DFT results

HSE06 run on diamond (C), Sn_C-Be_C pair, ground-state configuration in each charge state finished: lowest principal value of the force dipole tensor at defect charge q = 0 (positive when it dilates the crystal) = 23.3 eV, intermediate eigenvalue of the elastic dipole tensor in charge state 0 (positive for lattice expansion) = 57.5 eV, largest eigenvalue of the defect force-dipole tensor at charge 0 (positive when the defect expands the lattice) = 57.5 eV
rev-vdW-DF2 run on hydroxylated α-Al₂O₃(0001) slab bearing 15.3 bridging OH per square nanometer of surface, band of the antisymmetric C-H stretch of CH3 bonded to Al (4 modes per cell) at the reacting site after the step O-SiMe3* + AlMe3 → O-AlMe2* + SiMe4 (earlier: SiMe3(NMe2) binds at O-H and loses NMe2 as HNMe2), 1.4 nm² per periodic cell (remark: the product may have lower forms) finished: avg. bond length (stretching bonds) = 1.106 Å
rev-vdW-DF2 run on H abstraction from BH₃* forming BH₂* and H* on Ru(101̄5) functionalized with 1.8 acac per nm², 1.69 nm² cell, acac: acetylacetonate (remark: this method missed its lab check on clean surfaces' barriers; the barrier may be too high, as the path starts above the reactants' lowest state; the clean surface's cell may differ in width) finished: change in transition-state energy from the clean surface, with both energies relative to the gas = 0.32 eV
PBEsol run on Al₆Re (Cmcm, no. 63), V_Al-Nᵢ pair, vacancy on the 8f Al site, in another hole beside the vacant site (remark: not checked against measurements) finished: formation energy relative to that of another arrangement of the same pair = -0.37 eV, E_f − E_f,min for N sites, Al-rich limit bounded by zero native defect formation energy = 1.47 eV, E_f − E_f,min for N sites, Re-rich limit bounded by zero native defect formation energy = 0.92 eV, relative formation energy of N (most stable site = 0) at chemical potentials midway between the two limits = 1.14 eV
PBEsol run on Si, Coᵢ defect, q = +1, 2 unpaired spins (remark: sensitive to a small gap between the defect's levels) finished: Co–Si stretching force constant for the 4 nearest Si neighbors = 2.7 eV/Å², bond-stretching force constant k between Co and its 5th through 10th closest Si atoms = 0.5 eV/Å²
PBEsol run on 4-atom Zn cluster on β-Si₃N₄(101̄0) with 4.5 NH₂ and 4.5 NH per nm², lowest-energy structure found, unreacted with the surface (remark: the same calculation in r2SCAN+rVV10 missed its lab check; may include a change of the surface itself) finished: energy gain per atom on clustering of isolated adatoms (positive if clustering is favorable) = 0.49 eV, ΔE for detaching one adatom to infinite separation on the surface = 1.11 eV, excess energy per atom relative to the bulk metal = 0.98 eV, average binding energy per atom of the supported cluster, free-atom reference (positive = bound) = 0.60 eV, ΔE of fission into supported clusters of size 2 and 2 = 1.61 eV
HSE06 run on C on Si's site near the interface of nitrided SiO2 on 4H-SiC(11-20), 2.3 Å into the 4H-SiC from interface 1, at a site bonded to 3 C + 1 N (remark: one site in one model) finished: total spin magnetisation in charge state 0 = 0.00 μB, minimum bond length at the C atom (C–N bond), charge state 0 = 1.549 Å, IAO partial charge on C (charge state 0) = 0.19 e
r2SCAN run on amorphous In-Ga oxide (In:Ga = 2:1), In atom (bonded to 6 O; 3.45 Å from the defect) at an O vacancy holding one H (charge +1; as H on metal; the missing O was bonded to 2 In and 1 Ga; nearest metals Ga at 1.9 Å, In at 2.1 Å, In at 2.7 Å, In at 3.3 Å and In at 3.5 Å) (remark: not checked against measurements; a learned potential made the glass; without the cell's charged background, about 0.2 eV higher per unit of positive charge; with the core hole its sign may differ) finished: In 1s binding energy shift in the initial-state approximation, relative to the In mean in the pristine film = -0.07 eV, initial-state In 1s core-level shift (CLS) from the same atom's binding energy in the pristine structure = 0.02 eV
r2SCAN on r2SCAN+rVV10 geometries run on a free-standing (001) film of 6 cation layers cut from antipolar orthorhombic (Pbca) ZrO2, indexed on a 10.1 × 5.3 × 5.1 Å cell, bare, doped with 1 Ti for Zr per 53 Å² cell, dopants in the outermost cation layer (remark: not checked against measurements) finished: solution energy relative to rutile TiO₂ and monoclinic ZrO₂ = -0.425 eV per Ti, E_vac offset change vs. undoped film (dopant-side face − far face) = 0.20 eV
HSE06-D3(BJ)//r2SCAN+rVV10 run on otherwise clean GaN(10-10), reaction N2H4(g) + H* → N2H3* + H2(g) (exchange with a surface group; the molecule's H atom bonds to the surface group's H atom, and the rest of the molecule stays on the surface) at a surface Ga atom, 1.32 nm² cell (remark: not checked against measurements) finished: overall reaction energy, from separated reactants to separated products = -0.42 eV, overall reaction energy at the best site found, separated reactants to separated products = -1.11 eV, reaction energy from separated reactants to adsorbed products, before desorption = -0.64 eV, desorption energy of the volatile product = 0.22 eV
HSE06 run on HfZrO₄ (Pc, no. 7), V_O-W_Hf pair, polar orthorhombic phase, Hf and Zr in alternate (001) planes, charge +1, spin 1/2, on the O site with 2 Hf and 2 Zr at a mean 2.19 Å, about C1 symmetry, nucleus: Zr with 7 O at 2.02 to 2.27 Å, 3.44 Å from the atom with the most spin (remark: hardly checked against measurements for such a metal; the isotropic part is numerically unsure by about 3 MHz; the isotropic part lacks core polarization) finished: ⁹¹Zr isotropic hyperfine coupling constant = -6.14 MHz
rev-vdW-DF2 run on α-cristobalite SiO2(101) with 4.9 single silanols per nm², band of the torsion of OH bonded to Si (one mode per cell) at the reacting site before the step Hf-O-H* + TiCl4 → Hf-O-TiCl3* + HCl (earlier: HfCl4 binds at O-H and loses Cl as HCl, then H2O replaces the grafted group's Cl with OH, releasing HCl (three times)), 1.6 nm² cell (remark: not checked against measurements) finished: infrared intensity per cell for polarization perpendicular to the surface = 19 km/mol
r2SCAN run on single O vacancy near where Al₂O₃ meets the In-terminated (001) face of InP, 2.5 Å into the amorphous Al2O3 from interface 1, the upper cation-terminated (001) face of InP against Al2O3, total charge +1, reaction: H in the O vacancy → the vacancy + H on a nearby anion (remark: one path at one site in one model; only H's modes are counted; not checked against measurements) finished: ΔE_ZPE‡ (forward, H) = -0.095 eV, ZPE correction to the forward barrier (D) = -0.067 eV, ZPVE correction to the reverse reaction barrier with H = -0.150 eV, ΔZPE‡_rev (D) = -0.106 eV, zero-point energy of the products minus that of the reactants, with hydrogen = 0.054 eV, change in reaction energy due to zero-point energy, deuterated = 0.038 eV
r2SCAN run on 3C-SiC (F4̄3m, no. 216), Hᵢ-V_C pair, 3C polytype, charge +3, nearly C3v symmetry (remark: the H fills the vacancy) finished: minimum H-Si bond distance at the defect site = 1.786 Å, net spin magnetic moment = 0 μB
RPBE//rev-vdW-DF2 run on the reaction Al(CH3)3* → Al(CH3)2* + CH3* on Al/Ir-terminated IrAl(110) precovered with 9.8 F per nm², 1.02 nm² cell (remark: the layer has a lower arrangement that the search missed; the surface itself rearranges; the layer rearranges into a higher form than its reference, and a lower one may exist; the search may have missed a lower arrangement of the layer; may include a further rebuilding of the surface; an earlier saddle may be higher) finished: transition-state level on the energy profile, with the gas-phase reactant as zero = -0.77 eV
r2SCAN+rVV10 run on borophosphosilicate glass with three B and two P to 14 Si (modelled as Si28B6P4O75), reaction B-O + CH3OH → B-OCH3 + H-O of one molecule with one B-O bond, at one 1.36 Å bond picked as typical, with the attacked B bonded to 3 O, and the leaving O to 1 B and 1 Si at an angle of 139° to the bond, with the molecule beside it, before it reacts (remark: the glass is a bond-switching model; other bonds change too) finished: leaving-group distance d(B–O_lg) at the attacked B = 1.35 Å, B···O separation of the attacked centre and the guest molecule's O = 4.68 Å, distance between the O of the molecule and the transferred H = 0.98 Å, distance of the transferred hydrogen atom from the leaving oxygen atom = 5.37 Å
B3LYP-D4/C-PCM with no outer waters run on aqueous [MoO2(C2HO4)2(C2H2O4)], distorted octahedral, singlet, ligand bound by 4 carboxyl O, protonated at carboxyl O ×4; ligand, in any protonation state: oxalate finished: O–H bond length for the most positively charged H = 0.981 Å, ZPE = 348.3 kJ/mol, CN_Mo = 6
r2SCAN+rVV10//rev-vdW-DF2 run on the reaction Pt(cod)* → Pt(cyclo[CH2CH2CHCHCH2CHCHCH])* + H* on Pt(111), cod: 1,5-cyclooctadiene (remark: the same calculation in rev-vdW-DF2 missed its lab check) finished: energy barrier for the surface reaction from the adsorbed initial state = 1.18 eV
rev-vdW-DF2 run on AlClI₂* dissociating to AlI₂* + Cl* on Al/Cu-terminated η2-CuAl(001) (b < c < a) finished: Al-Cl bond length in the transition state (breaking bond) = 2.73 Å, modulus of the imaginary harmonic frequency of the transition structure on a rigid slab = 18 cm-1, net Bader charge of the adsorbate at the transition state = -0.99 e, zero-point vibrational energy correction to the forward reaction barrier = -0.02 eV
r2SCAN ΔSCF run on amorphous ternary oxide containing gallium and zinc in a mole ratio of 1 to 5, Zn atom (with a share of the trapped electrons; neighbours O at 1.93 and 1.96 Å; H at 2.05 Å; nearest metal Zn at 2.35 Å; 1.82 Å from the defect) at an O vacancy with one H 2.6 Å away (charge -1; as H on metal; the missing O was bonded to 1 Ga and 2 Zn; the metals nearest to the vacant site are Zn at 1.4 Å, Zn at 1.5 Å, Zn at 1.8 Å, Ga at 2.5 Å and Zn at 2.9 Å) (remark: not checked against measurements; a learned potential made the glass; it may ionize in a larger cell; metals trap two of the electrons, and in HSE06 such forms are almost never as stable as charge +1; without the cell's charged background, about 0.2 eV higher per unit of positive charge) finished: XPS chemical shift ΔEb of the Zn 2p level relative to its mean in the defect-free film = 0.29 eV
LAK on r2SCAN geometries run on amorphous ternary oxide containing gallium and zinc in a mole ratio of 2 to 1, Ga atom (bonded to 4 O at 1.83 to 1.89 Å) (the lower in coupling of 2 such), pristine structure from quench run 6 (remark: such values missed their lab check; a learned potential made the glass) finished: ⁷¹Ga NMR quadrupolar coupling parameter C_Q = 9.3 MHz
PBEsol run on hydroxylated (1̄11) face of monoclinic-phase HfO₂ with singly coordinated OH at 2.3 nm⁻² and bridging OH at 2.3 nm⁻², band of the S-C stretch of CH3 bonded to S (mixed with the skeletal bend at S bonded to C and three O; one mode per cell) at the reacting site after the step OH* + MeSO3H → O3SMe* + H2O, 1.3 nm² per periodic cell (remark: the product may have lower forms) finished: avg. bond length (stretching bonds) = 1.761 Å
LAK on r2SCAN geometries run on amorphous multicomponent oxide with In, Ga and Zn cations in a mole ratio of 2:1:3, O atom (neighbours Zn at 1.92 Å (which has 4 O), Ga at 2.07 Å (5 O), Zn at 2.24 Å (5 O), In at 2.30 Å (5 O), In at 2.34 Å (5 O); 2.88 Å from the defect) at an O vacancy (charge +2; the missing O was bonded to 3 In and 1 Zn; nearest metals In at 2.3 Å, In at 2.3 Å, In at 2.4 Å, Zn at 2.8 Å and Zn at 3.3 Å) (remark: such values missed their lab check; a learned potential made the glass) finished: ¹⁷O quadrupole coupling C_Q (eQV_zz/h) = -1.00 MHz, ηQ = 0.66
r2SCAN on r2SCAN+rVV10 geometries run on hydrogenated amorphous silicon carbide (SiC:H) with 42% H (modelled as Si40C44H60), reaction Si-H + H2S → Si-SH + H2 of one molecule with one Si-H bond, at one 1.49 Å bond picked for a low transition state, with the attacked Si bonded to 1 H and 3 C, and the leaving H to 1 Si (remark: barely checked against measurements; the glass is a bond-switching model; probably about 0.2 eV too low, to judge by coupled cluster on molecules) finished: transition state energy ETS (referenced to the free gas and pristine glass) = 1.82 eV, E_act with respect to the molecule's most favorable state next to the bond = 1.50 eV
transition-state theory with Eckart tunneling on ωB97M-V//ωB97X-D3(BJ) run on gas-phase ligand exchange Sn(N(CH3)2)4 + Zn(C2H5)2 → Sn(N(CH3)2)3(C2H5) + Zn(N(CH3)2)(C2H5) (remark: not checked against measurements; overstated, as the saddle lies below the reactants) finished: log10 of the per-collision reaction probability at 100 °C in the high-pressure limit = -6.0, log10 of the per-collision reaction probability at 200 °C in the high-pressure limit = -6.3, log10 of the per-collision reaction probability at 300 °C in the high-pressure limit = -6.3, log10 of the per-collision reaction probability at 400 °C in the high-pressure limit = -6.4
r2SCAN run on W-site Bi in amorphous WSi₂, site average (remark: not checked against measurements; a learned potential made the glass) finished: substitution energy relative to bulk Bi and bulk W = 3.97 eV
r2SCAN with HSE06 band edges run on C-type La₂O₃, Al_La defect, Wyckoff position 24d, coordinated by 6 O at an average distance of 2.45 Å (remark: the carriers may be the host's own; a charge may not be stable) finished: ZPL energy for electron capture by the +2 charge state = 3.61 eV, lattice relaxation energy for electron capture by the +2 charge state = 2.97 eV, configuration-coordinate crossing-point barrier for electron capture by the +2 charge state = 0.03 eV
RPBE on rescaled r2SCAN geometries run on NbSi2 (P6222), free-standing 0.78 nm thick (10-11) film, 20 atomic layers, both faces Si-terminated and cut 0.67 Å above the next Si layer, 300 K, current along [11-2-3] (remark: not checked against measurements; partly reconstructed from the ideal cut) finished: ballistic conductance per unit width = 1.74 G₀/nm, conductance per unit cross-section in the ballistic limit = 0.171 ×10¹⁵ S/m², ballistic conductance per unit area relative to bulk = 0.466, conductivity normalised by its bulk value at the same constant τ = 0.202
r2SCAN run on antipolar orthorhombic Pbca HfO₂ with a lanthanum cation fraction of 12.5% and a compensating oxygen-vacancy concentration of 3.12% of O sites, Hf₂₈La₄O₆₂ SQS supercell, one configuration, matched to the polar phase's (001) plane at 0% biaxial strain, own lowest-energy orientation (remark: not checked against measurements) finished: min(apc, bpc, cpc) = 5.107 Å, intermediate pseudo-cubic cell parameter = 5.148 Å, longest cell edge in the pseudocubic setting = 5.289 Å
transition-state theory on r2SCAN+rVV10 run on single tungsten adatom on Mo(110) whose surface layer is a quarter Ir (remark: not checked against measurements; the added element's arrangement is assumed; the prefactor is assumed, and may be tenfold off) finished: atomic exchange rate per path, adatom with surface atom, at 25 °C = 1.8e-18 s⁻¹, atomic exchange rate per path, adatom with surface atom, at 100 °C = 2.1e-12 s⁻¹, atomic exchange rate per path, adatom with surface atom, at 250 °C = 1.7e-05 s⁻¹, atomic exchange rate per path, adatom with surface atom, at 400 °C = 0.12 s⁻¹
TASK on r2SCAN geometries run on ZnO (P63mc) with Ta on 1.39% of the Zn sites (5.9×10²⁰ cm⁻³), periodic array of neutral dopants, at the undoped r2SCAN lattice, site symmetry 3m, no spin-orbit coupling (remark: the same calculation in HSE06 missed its lab check; another form is close in energy, and other methods may prefer it) finished: ΔEBM (pristine host, rigid-band model, equal electron density) = 0.882 eV, optical effective mass of the undoped host in the rigid-band approximation at the same electron concentration = 0.398 m_0, unscreened Drude plasma frequency of the pure host with equivalent rigid-band electron doping = 1.43 eV
HISS run on O-deficient site (V_O) with added S close to the a-HfO₂/a-In₃GaZn₂O₈ interface, d_int = 0.5 Å (in a-In₃GaZn₂O₈, from interface #1) (remark: one site in one model; includes a wider rearrangement of the stack; the same calculation in HSE06 missed its lab check) finished: Et − Ev (+6/0), a-In₃GaZn₂O₈ = 2.07 eV